First-principles data

amorphous InGaZnO4 of low density (5.53 g/cm³), O atom (bonded to 1 In, 1 Ga and 1 Zn; 3.93 Å from the defect) at an O vacancy holding one H (charge -1; as H on metal; the missing O was bonded to 1 In, 1 Ga and 2 Zn; nearest metals Zn at 1.9 Å, Ga at 1.9 Å, In at 2.3 Å, Zn at 2.4 Å and Ga at 3.5 Å) / LAK on r²SCAN geometries (remark: such values missed their lab check; a learned potential made the glass; it may ionize in a larger cell; metals trap two of the electrons, and in HSE06 such forms are almost never as stable as charge +1; the sign means little, as η is near 1) / ¹⁷O quadrupole coupling constant (C_Q) -3.44 MHz